We ran LDA on Pca2₁ HfO2 with 12.5% Eu on cation sites, compensated by vacancies on 3.12% of O sites (stress-free boundary conditions, one quasirandom Hf28Eu4O62 simulation cell, whole-cell polarization switching that swaps polar and spacer layers) (remark: the same calculation in r2SCAN+rVV10 missed its lab check; real films switch at far lower fields) and found that its forward-switching intrinsic E_c, from the steepest gradient of the energy–polarization path is 8.6 MV/cm and its intrinsic coercive field from the maximum slope of the switching path, backward is 1.9 MV/cm. We ran PBEsol on polar Pca2₁ Hf0.5Zr0.5O2 with cation-site Y and anion-site F fractions of 3.12% and 1.56% respectively (stress-free boundary conditions, one quasirandom Zr16Hf15YO63F simulation cell, whole-cell polarization switching that swaps polar and spacer layers) (remark: the same calculation in r2SCAN+rVV10 missed its lab check; another path to the same state is lower; real films switch at far lower fields) and found that its forward-switching intrinsic E_c, from the steepest gradient of the energy–polarization path is 16.3 MV/cm and its intrinsic coercive field from the maximum slope of the switching path, backward is 14.2 MV/cm. We ran LDA on Pca2₁ ZrO2 with 6.25% Ba on cation sites, compensated by vacancies on 3.12% of O sites ((001) film, +2% biaxial strain, Zr30Ba2O62 SQS cell, homogeneous polarization switching via Pbcm with O crossing the cation planes) (remark: the same calculation in r2SCAN+rVV10 missed its lab check; real films switch at far lower fields) and found that its forward-switching intrinsic E_c, from the steepest gradient of the energy–polarization path is 14.6 MV/cm and its intrinsic coercive field from the maximum slope of the switching path, backward is 14.7 MV/cm. We ran LDA on Y,Ta-codoped polar orthorhombic HfO2 (Pca2₁) with 6.25% Y and 6.25% Ta on the cation sites ((001) film with ε_xx = ε_yy = -2% in the film plane, one Hf28Y2Ta2O64 SQS supercell, all polar units switched together via the tetragonal phase) (remark: the same calculation in r2SCAN+rVV10 missed its lab check; real films switch at far lower fields) and found that its forward-switching intrinsic E_c, from the steepest gradient of the energy–polarization path is 16.1 MV/cm and its intrinsic coercive field from the maximum slope of the switching path, backward is 17.0 MV/cm. We ran PBEsol on wurtzite Al0.75Sc0.25N with Ca on 2.08% of the cation sites and O on 2.08% of the anion sites (stress-free, one quasi-random Al35Sc12CaN47O cell, uniform polarization reversal through the layered hexagonal structure) (remark: the same calculation in r2SCAN+rVV10 missed its lab check; real films switch at far lower fields) and found that its forward-switching intrinsic E_c, from the steepest gradient of the energy–polarization path is 13.6 MV/cm and its intrinsic coercive field from the maximum slope of the switching path, backward is 13.4 MV/cm. We ran r²SCAN+rVV10 on Sc,V-codoped polar orthorhombic Hf0.5Zr0.5O2 (Pca2₁) with 9.38% Sc and 9.38% V on the cation sites (unstressed, one Hf13Zr13Sc3V3O64 SQS, uniform polarization inversion, SA-type oxygen displacement across the cation planes, Pbcm structure on the path) (remark: this method missed its lab check; real films switch at far lower fields) and found that its forward-switching intrinsic E_c, from the steepest gradient of the energy–polarization path is 13.3 MV/cm and its intrinsic coercive field from the maximum slope of the switching path, backward is 9.9 MV/cm. When polar Pca2₁ ZrO2 with cation-site La and anion-site H fractions of 6.25% and 3.12% respectively (stress-free boundary conditions, one quasirandom Zr30La2O62H2 simulation cell, whole-cell polarization switching that swaps polar and spacer layers) is calculated with PBEsol (remark: the same calculation in r2SCAN+rVV10 missed its lab check; real films switch at far lower fields), the forward-switching intrinsic E_c, from the steepest gradient of the energy–polarization path is 9.3 MV/cm and the intrinsic coercive field from the maximum slope of the switching path, backward is 6.9 MV/cm. When polar orthorhombic (Pca21) HfO2 with N on 3.12% of the anion sites and compensating vacancies on 1.56% of the O sites ((001) film, in-plane strain -2% (biaxial), Hf32O61N2 cell, uniform P → −P via Pbcm, O ions crossing cation planes) is calculated with PBEsol (remark: the same calculation in r2SCAN+rVV10 missed its lab check; real films switch at far lower fields), the forward-switching intrinsic E_c, from the steepest gradient of the energy–polarization path is 22.2 MV/cm and the intrinsic coercive field from the maximum slope of the switching path, backward is 20.7 MV/cm. We ran PBEsol on wurtzite AlN co-doped with Mg (25% of cation sites) and Ta (12.5% of cation sites) (biaxially strained (-3%) (0001) film, single Al30Mg12Ta6N48 SQS, coherent polarization reversal through the layered hexagonal phase) (remark: the same calculation in r2SCAN+rVV10 missed its lab check; real films switch at far lower fields) and found that its forward-switching intrinsic E_c, from the steepest gradient of the energy–polarization path is 35.2 MV/cm and its intrinsic coercive field from the maximum slope of the switching path, backward is 33.7 MV/cm. When wurtzite GaN co-doped with Be (8.33% of cation sites) and Hf (8.33% of cation sites) (unstressed, one Ga40Be4Hf4N48 SQS, uniform polarity inversion across the flat-layer hexagonal state) is calculated with r²SCAN+rVV10 (remark: this method missed its lab check; real films switch at far lower fields), the forward-switching intrinsic E_c, from the steepest gradient of the energy–polarization path is 29.5 MV/cm and the intrinsic coercive field from the maximum slope of the switching path, backward is 29.9 MV/cm. When polar Pca2₁ ZrO2 with cation-site Al and anion-site H fractions of 6.25% and 3.12% respectively (unstressed, one Zr30Al2O62H2 SQS, uniform polarization inversion, SA-type oxygen displacement across the cation planes, Pbcm structure on the path) is calculated with r²SCAN+rVV10 (remark: this method missed its lab check; real films switch at far lower fields), the forward-switching intrinsic E_c, from the steepest gradient of the energy–polarization path is 13.8 MV/cm and the intrinsic coercive field from the maximum slope of the switching path, backward is 14.0 MV/cm. When polar orthorhombic (Pca21) HfO2 with Y on 12.5% of the cation sites and compensating vacancies on 3.12% of the O sites, with the dopants filling adjacent cation planes in turn, normal to the polar phase's b axis (stress-free, Hf28Y4O62 cell, uniform polarization reversal with the polar and spacer layers swapping roles) is calculated with r²SCAN+rVV10 (remark: this method missed its lab check; real films switch at far lower fields), the forward-switching intrinsic E_c, from the steepest gradient of the energy–polarization path is 12.0 MV/cm and the intrinsic coercive field from the maximum slope of the switching path, backward is 9.4 MV/cm.